Simulation summary

Ca3AsP2 (space group P-62m); r²SCAN+rVV10 shifted to the HSE06 gap; static refractive index n(0): 2.79; optical dielectric constant: 7.77; 589 nm refractive index: 3.29; long-wavelength birefringence: 0.745; birefringence at a wavelength of 589 nm: 1.268; direct absorption onset at α = 1 μm⁻¹: 1.91 eV
NaK₅O₂Se (space group P4/mmm, tetragonal); r²SCAN+rVV10 shifted to the HSE06 gap; static refractive index n(0): 1.74; optical dielectric constant: 3.03; 589 nm refractive index: 2.02; long-wavelength birefringence: 0.017; birefringence at a wavelength of 589 nm: 0.024; direct absorption onset at α = 1 μm⁻¹: 2.04 eV
C6H8CaN2O8S2 (space group P-1); r²SCAN+rVV10 shifted to the HSE06 gap; static refractive index n(0): 1.84; optical dielectric constant: 3.37; 589 nm refractive index: 1.91; long-wavelength birefringence: 0.469; birefringence at a wavelength of 589 nm: 0.580; Abbe no.: 13
BaSeF (space group C2/m, monoclinic); r²SCAN+rVV10 shifted to the HSE06 gap; static refractive index n(0): 2.02; optical dielectric constant: 4.07; 589 nm refractive index: 2.08; long-wavelength birefringence: 0.233; birefringence at a wavelength of 589 nm: 0.261; Abbe no.: 20
potassium lanthanum actinium telluride (K₂LaAcTe₄) (space group P2/m, monoclinic); r²SCAN shifted to the HSE06 gap with spin–orbit coupling; static refractive index n(0): 2.40; optical dielectric constant: 5.76; 589 nm refractive index: 2.68; long-wavelength birefringence: 0.144; birefringence at a wavelength of 589 nm: 0.247; direct absorption onset at α = 1 μm⁻¹: 2.50 eV
Ba3In2Sb4 (space group Pnnm); r²SCAN+rVV10 shifted to the HSE06 gap; static refractive index n(0): 3.48; optical dielectric constant: 12.1; 589 nm refractive index: 4.07; long-wavelength birefringence: 0.285; birefringence at a wavelength of 589 nm: 0.410; direct absorption onset at α = 1 μm⁻¹: 0.62 eV
beta-indium iodate; r²SCAN+rVV10 shifted to the HSE06 gap; static refractive index n(0): 2.03; optical dielectric constant: 4.11; 589 nm refractive index: 2.08; long-wavelength birefringence: 0.075; birefringence at a wavelength of 589 nm: 0.086; Abbe no.: 27
dicalcium manganate (space group Pbam, orthorhombic); r²SCAN+U shifted to the HSE06 gap; static refractive index n(0): 2.16; optical dielectric constant: 4.65; 589 nm refractive index: 2.27; long-wavelength birefringence: 0.177; birefringence at a wavelength of 589 nm: 0.237; Abbe no.: 13
TaTl₂SCl₅ (space group I4mm, tetragonal); r²SCAN+rVV10 shifted to the HSE06 gap; static refractive index n(0): 2.18; optical dielectric constant: 4.77; 589 nm refractive index: 2.29; long-wavelength birefringence: 0.097; birefringence at a wavelength of 589 nm: 0.134; Abbe no.: 15
Tl₂U₃O₂₀I₄ (space group P1̄, triclinic); r²SCAN shifted to the HSE06 gap; static refractive index n(0): 1.98; optical dielectric constant: 3.94; 589 nm refractive index: 2.04; long-wavelength birefringence: 0.153; birefringence at a wavelength of 589 nm: 0.155; Abbe no.: 25
LaAsS3 (space group P21/m); r²SCAN shifted to the HSE06 gap; static refractive index n(0): 2.73; optical dielectric constant: 7.47; 589 nm refractive index: 2.97; long-wavelength birefringence: 0.252; birefringence at a wavelength of 589 nm: 0.328; direct absorption onset at α = 1 μm⁻¹: 2.78 eV
intermetallic BaSrAuBi (space group F4̄3m, cubic); r²SCAN shifted to the HSE06 gap with spin–orbit coupling; static refractive index n(0): 4.67; optical dielectric constant: 21.8; 589 nm refractive index: 3.33; direct absorption onset at α = 1 μm⁻¹: 0.81 eV; calculated absorption onset energy minus bandgap: 0.28 eV; direct absorption onset at α = 10 μm⁻¹: 0.97 eV
barium lanthanum indium sulfide (BaLa₂In₂S₇) (space group Pbam, orthorhombic); r²SCAN shifted to the HSE06 gap; static refractive index n(0): 2.50; optical dielectric constant: 6.25; 589 nm refractive index: 2.68; long-wavelength birefringence: 0.022; birefringence at a wavelength of 589 nm: 0.018; direct absorption onset at α = 1 μm⁻¹: 2.58 eV
NaAcFeH6 (space group P3m1); r²SCAN shifted to the HSE06 gap; static refractive index n(0): 2.14; optical dielectric constant: 4.56; 589 nm refractive index: 2.22; long-wavelength birefringence: 0.070; birefringence at a wavelength of 589 nm: 0.078; Abbe no.: 17
C₅H₈N₄O₆ (space group P1̄, triclinic); r²SCAN+rVV10 shifted to the HSE06 gap; static refractive index n(0): 1.76; optical dielectric constant: 3.11; 589 nm refractive index: 1.83; long-wavelength birefringence: 0.523; birefringence at a wavelength of 589 nm: 0.636; Abbe no.: 11
half-Heusler PdYSb; r²SCAN shifted to the HSE06 gap; static refractive index n(0): 3.86; optical dielectric constant: 14.9; 589 nm refractive index: 4.39; direct absorption onset at α = 1 μm⁻¹: 1.32 eV; calculated absorption onset energy minus bandgap: 0.88 eV; direct absorption onset at α = 10 μm⁻¹: 1.41 eV